First-principles data

Q: What does r2SCAN+U give for monoclinic FeSbO3 (Cm, #8)?
A: The net magnetic moment is 0.00 μB per atom.

Task: estimate the DFT-r2SCAN result for trigonal Fe5Ge6Te6 (P-3m1, #164) (remark: the magnetic order is undecided).
Answer: net magnetic moment 0.67 μB per atom

Q: What does DFT-r2SCAN give for hexagonal calcium polonide (CaPo) (P6_3/mmc, #194)?
A: The net magnetic moment is 0.00 μB per atom.

Task: estimate the DFT-HSE06 result for monoclinic LaSiBO5 (Pc, #7).
Answer: net magnetic moment 0.00 μB per atom

Task: estimate the DFT-r2SCAN result for rhombohedral Ag3In2O4 (R-3m, #166).
Answer: net magnetic moment 0.00 μB per atom

Task: estimate the revTPSS result for tetragonal Mg4RhCu (P4/nbm, #125).
Answer: net magnetic moment 0.00 μB per atom

Q: What does DFT-r2SCAN give for hexagonal Be4SeO7 (P6_3mc, #186)?
A: The net magnetic moment is 0.00 μB per atom.

Task: estimate the DFT-r2SCAN result for tetragonal Nb4VC5 (I4/m, #87).
Answer: net magnetic moment 0.00 μB per atom

Q: What does r2SCAN+rVV10 give for orthorhombic MgGe3N4 (P2_12_12_1, #19)?
A: The net magnetic moment is 0.00 μB per atom.

Q: What does HSEsol give for Li2YScC2 (R3m)?
A: The net magnetic moment is 0.00 μB per atom.

Q: What does HSE06+D3 give for hexagonal NaBeP (P6_3/mmc, #194)?
A: The net magnetic moment is 0.00 μB per atom.

Q: What does DFT-r2SCAN give for orthorhombic BaOs2Si2 (Pnma, #62)?
A: The net magnetic moment is 0.00 μB per atom.

Q: What does DFT-HSE06 give for monoclinic Mg6SeS5 (C2/m, #12)?
A: The net magnetic moment is 0.00 μB per atom.

Q: What does DFT-HSE06 give for Ga4HfSn2GeO14 (P1)?
A: The net magnetic moment is 0.00 μB per atom.

Q: What does DFT-r2SCAN give for Sn2Ge (P43212)?
A: The net magnetic moment is 0.00 μB per atom.

Q: What does r2SCAN+rVV10 give for tetragonal Ag2HgSiS4 (I-4, #82)?
A: The net magnetic moment is 0.00 μB per atom.

Task: estimate the DFT-r2SCAN result for orthorhombic sodium magnesium fluoride (NaMgF3) (Pnma, #62).
Answer: net magnetic moment 0.00 μB per atom

Task: estimate the DFT-HSE06 result for orthorhombic zinc silicate (Zn2SiO4) (Pbca, #61).
Answer: net magnetic moment 0.00 μB per atom

Task: estimate the DFT-r2SCAN result for tetragonal TaAlC2 (I-42d, #122).
Answer: net magnetic moment 0.00 μB per atom

Task: estimate the DFT-r2SCAN result for Fe2Si3 (P-4c2).
Answer: net magnetic moment 0.00 μB per atom

Q: What does DFT-r2SCAN give for tetragonal CdPbP8 (P4/nmm, #129)?
A: The net magnetic moment is 0.00 μB per atom.

Q: What does r2SCAN+rVV10 give for trigonal AgRh2Ir3Sb4Te2Se6 (P3, #143)?
A: The net magnetic moment is 0.00 μB per atom.

Task: estimate the DFT-r2SCAN result for tetragonal CrNb2O6 (P4_2/mnm, #136).
Answer: net magnetic moment 0.00 μB per atom

Q: What does DFT-r2SCAN give for tetragonal Dy3PaNi4B16 (I-4m2, #119) (remark: 4f moments left out)?
A: The net magnetic moment is 0.00 μB per atom.

Task: estimate the DFT-r2SCAN result for Li2Ni6RhH9 (P-31m).
Answer: net magnetic moment 0.00 μB per atom

Q: What does DFT-r2SCAN give for monoclinic NaCa2Lu2AsS4 (C2/m, #12)?
A: The net magnetic moment is 0.00 μB per atom.

Task: estimate the DFT-r2SCAN result for orthorhombic InGa4AlN6 (Pmm2, #25).
Answer: net magnetic moment 0.00 μB per atom

Q: What does r2SCAN+rVV10 give for tetragonal zinc germanium arsenide (ZnGeAs2) (P-4m2, #115)?
A: The net magnetic moment is 0.00 μB per atom.

Q: What does r2SCAN+rVV10 give for trigonal Cd3Te2S (P3m1, #156)?
A: The net magnetic moment is 0.00 μB per atom.

Task: estimate the r2SCAN+rVV10 result for hexagonal BSeCl (P6_3mc, #186).
Answer: net magnetic moment 0.00 μB per atom

Q: What does HSEsol give for tetragonal MgBe4Te5 (I-4, #82)?
A: The net magnetic moment is 0.00 μB per atom.

Task: estimate the r2SCAN+rVV10 result for HfBeSi (I41md).
Answer: net magnetic moment 0.00 μB per atom